Simulation summary

crystal, space group, case, functional, result
ZrIrPdAl, "F4̄3m, cubic", -, PBEsol, "near-Fermi-level density of states (DOS, window half-width ≈ 0.4 eV) 0.574 states/eV per atom"
ZrTi₃NbN₅, "R3m, rhombohedral", "neutral antisite niobium on the titanium sublattice (Nb_{Ti}) (site 1 of 3), 40-atom cell", r2SCAN, average outward movement of the atoms coordinating the defect site 0.042 angstrom
In4Ga2AsSb5, P3m1, "Sn substituting for In (site 2 of 4), 1 in 12", r2SCAN, a-axis length 4.489 angstrom; c lattice constant 22.12 angstrom; ⟨d⟩ from the doped site to its 4 NNs 2.839 angstrom; ΔV/V (per-atom volumes) 0.506 %
Ta₂Nb(1 0 0) slab, "I4/mmm, tetragonal", 8.2 Å film, HISS+SOC, work function φ 3.6 eV